{"compound": "Na2AgCaBr5", "space_group": "Cmc21", "method": "HSE", "computed energy gap [eV]": 4.10}
{"compound": "C₂₆H₂₆Br₂CuN₆O₂S₂", "space_group": "P1̄, #2", "method": "HSE", "computed energy gap [eV]": 2.59}
{"compound": "SrAg(SO₄)₂", "space_group": "P1̄, #2", "method": "r²SCAN", "computed energy gap [eV]": 0.80}
{"compound": "Ag₄HgF₁₂", "space_group": "Immm, #71", "method": "HSE", "computed energy gap [eV]": 0.00}
{"compound": "Rb₂OsBr₄F₂", "space_group": "C2/m, #12", "method": "HSE", "computed energy gap [eV]": 2.17}
{"compound": "K₂Cu₄Sc₄S₉", "space_group": "C2/m, #12", "method": "HSE", "computed energy gap [eV]": 1.62}
{"compound": "Sr₄SbNTe", "space_group": "Cmcm, #63", "method": "HSE", "computed energy gap [eV]": 1.17}
{"compound": "La₄CSe₂S", "space_group": "P2/m, #10", "method": "HSE", "computed energy gap [eV]": 0.00}
{"compound": "Am2MoN4", "space_group": "Fddd", "method": "HSE", "computed energy gap [eV]": 1.20}
{"compound": "FrMgFeF₆", "space_group": "Imma, #74", "method": "HSE", "computed energy gap [eV]": 5.17}
{"compound": "BaCaAu2Sn2", "space_group": "P-3m1", "method": "r²SCAN", "computed energy gap [eV]": 0.00}
{"compound": "Nb₃Ni₂Si", "space_group": "Fd3̄m, #227", "method": "r²SCAN", "computed energy gap [eV]": 0.00}
{"compound": "NaNpTaO₆", "space_group": "P3̄1c, #163", "method": "HSE", "computed energy gap [eV]": 3.57}
{"compound": "Cs₂Ga₃", "space_group": "I4/mmm, #139", "method": "HSE", "computed energy gap [eV]": 0.17}
{"compound": "Sc₆PdZn₃", "space_group": "P2₁/m, #11", "method": "r²SCAN", "computed energy gap [eV]": 0.00}
{"compound": "C5H13N3O3", "space_group": "P-1", "method": "HSE", "computed energy gap [eV]": 5.69}